Simulation summary

When Be2CON2 in P63cm is calculated with PET-MAD, harmonic, on a structure that the potential relaxed and DFT didn't, the MLIP-predicted lowest ω$_{opt}$(Γ) (< 0 if imaginary) is 95 cm-1, the highest Γ-point phonon frequency without LO-TO splitting (machine-learning potential) is 1591 cm-1, the phonon ω$_{min}$ over cell-doubling q (ML potential, < 0 if imaginary) is 72 cm-1, the MLIP minimum phonon frequency ω$_{min}$ (negative if imaginary, otherwise 0) is 0 cm-1, the highest phonon wavenumber calculated with a machine-learning force field is 1622 cm-1 and the first moment of the normalised phonon DOS from a machine-learned potential is 732 cm-1.
When Ti4MnIn2Ga in P4/mmm is calculated with r2SCAN, the mass density is 6.51 g cm⁻³, the atomisation energy per atom is 4.02 eV per atom and the electronic density of states at the Fermi level N(E$_{F}$) is 0.285 per eV per atom.